crystal & space group & system & functional & remark & result \\
\hline
sinoite (Si2N2O) & - & P atom occupying a Si lattice site (P_{Si}), spin-1/2 center with charge -2 and roughly C1 symmetry & PBEsol on HSE06 geometries & this charge is never the stable one & summed spin population Σρ(N) 0.23 electrons; summed spin population Σρ(O) 0.10 electrons; summed spin population Σρ(P) 0.61 electrons; summed spin population Σρ(Si) 0.06 electrons \\
beta-Si3N4 & - & Ti interstitial (Ti_{i}), spin-3/2 center with charge +1 and roughly S6 symmetry & PBEsol on HSE06 geometries & - & summed spin population Σρ(N) 0.43 electrons; summed spin population Σρ(Si) 0.31 electrons; summed spin population Σρ(Ti) 2.26 electrons \\
wurtzite ZnO & - & vacancy-N pair (Va_{Zn}–N_{O}), net charge -2, electron spin 1/2, roughly Cs local symmetry & DD-PBE0 on HSE06 geometries & - & summed spin population Σρ(N) 0.90 electrons; summed spin population Σρ(O) 0.06 electrons; summed spin population Σρ(Zn) 0.04 electrons \\
α-quartz SiO2 & P3221 & N on O's site next to N on O's site, charge -1, spin 1/2, about C1 symmetry & r2SCAN on HSE06 geometries & HSE06, which gave the structure, may spread the hole too far & summed spin population Σρ(N) 0.94 electrons; summed spin population Σρ(O) 0.05 electrons; summed spin population Σρ(Si) 0.00 electrons \\